First-principles data

monoclinic zirconium dioxide [P2₁/c], Zrᵢ defect, charge +1, spin 1/2, about C1 symmetry, nucleus: Zr with 7 O at 2.05 to 2.28 Å, 5.32 Å from the atom with the most spin | r²SCAN on HSE06 geometries (remark: hardly checked against measurements for such a metal; the orbital term is left out, and may be large; the isotropic part lacks core polarization; in a test radical the isotropic part was over 25% off the all-electron value) | Zr-91 spin-dipolar hyperfine constant A_dip (A∥ = A_iso + 2A_dip) -0.48 MHz